Calculated properties

hexagonal La2O3 (P-3m1), Si on La's site next to a vacancy of O, charge 0, spin 1/2, on the O site with 4 La at a mean 2.39 Å, about Cs symmetry, nucleus: La with 7 O at 2.36 to 2.77 Å, 3.99 Å from the atom with the most spin, mean of 2 alike / r2SCAN on HSE06 geometries (remark: hardly checked against measurements for such a metal; this charge is never the stable one; the orbital term is left out, and may be large; the isotropic part lacks core polarization) / isotropic part of the ¹³⁹La hyperfine tensor 6.70 MHz / axial component T of the ¹³⁹La A-tensor (A∥ = a$_{iso}$ + 2T) 0.23 MHz